Computed values

- TlAt [Fm-3m], (001) surface, 7.0 Å film: PET-MAD-S 1.6 (machine-learned potential) surface formation energy 0.05 J m⁻²
- cesium tetrafluoroarsenate(III) [C2], (100) slab, 19.0 Å slab: DFT (PBEsol) surface formation energy 0.08 J m⁻²
- CoPtNi2 (110) surface [P4mm], 7.4 Å slab: hybrid DFT (HSE06) (remark: doubtful: it includes the strain energy of another functional's geometry) surface formation energy 1.71 J m⁻²
- Y2Sc2CSb2 (100) surface [I4/mmm], 8.9 Å slab: PET-MAD-S 1.6 (machine-learned potential) surface formation energy 1.15 J m⁻²
- KRhSe2 (10-10) surface [P-3m1], 9.9 Å slab: hybrid DFT (HSE06) surface formation energy 0.49 J m⁻²
- NiAu2Sb6 [P-31m], (11-20) surface, 10.2 Å film: DFT (PBEsol) surface formation energy 0.68 J m⁻²
- MgYNi2Si2 (11-20) surface [P-3m1], 6.0 Å slab: DFT (PBEsol) surface formation energy 1.67 J m⁻²
- InGa3PAs3 (010) surface [P1], 4.0 Å slab: DFT (r2SCAN) surface formation energy 0.53 J m⁻²
- wurtzite magnesium sulfide (11-20) surface, 18.1 Å slab: DFT (r2SCAN) surface formation energy 0.65 J m⁻²
- Cs2BiF6 (111) surface [Fm-3m], 10.7 Å slab: r2SCAN+SOC (remark: doubtful: it includes the strain energy of another functional's geometry) surface formation energy 0.07 J m⁻²
- 4H-silver (11-20) surface [P63/mmc], 7.2 Å slab: hybrid DFT (HSE06) (remark: doubtful: it includes the strain energy of another functional's geometry) surface formation energy 0.87 J m⁻² [experiment: Ag (Fm-3m): mean surface energy = 1.12 J/m² (at the melting point)]
- HfRhAs (10-10) surface [P-62m], 22.9 Å slab: r2SCAN+D3(BJ)-ATM surface formation energy 2.20 J m⁻²
- TlCu3S2 [C2/m], (110) surface, 10.9 Å film: MS1 (remark: doubtful: it includes the strain energy of another functional's geometry) surface formation energy 0.19 J m⁻²
- cesium hexachlororuthenate(IV) [Fm-3m], (110) slab, 10.7 Å slab: SevenNet-l3i5 (machine-learned potential) surface formation energy 0.08 J m⁻²
- HfCu2 (11-20) surface [P6/mmm], 8.4 Å slab: HSE03 (remark: doubtful: it includes the strain energy of another functional's geometry) surface formation energy 1.95 J m⁻²
- Ba2AuN2 [C2/c], (010) surface, 6.4 Å film: DFT (PBEsol) surface formation energy 0.55 J m⁻²